Calculated properties

monoclinic hafnia (P2_1/c, #14), substitutional chromium on the hafnium site (Cr_{Hf}), net magnetization 2 μB (q = 0), 3 μB (q = -1)
functional: r2SCAN
remark: the host also self-traps holes; such energies were too low in their lab check
vertical emission energy for radiative hole capture at charge state -1: 0.25 eV
vertical optical transition energy for hole ionization at q = 0: 2.23 eV